Calculated properties

Crystal & Symmetry & System & Theory & Surface energy γ [J/m²] \\
\hline
monoclinic Sc2AlIn3N6 & C2/m, no. 12 & (010) surface plane, film 9.5 angstroms in thickness & PET-MAD-S 1.6 (machine-learned potential) & 2.0 \\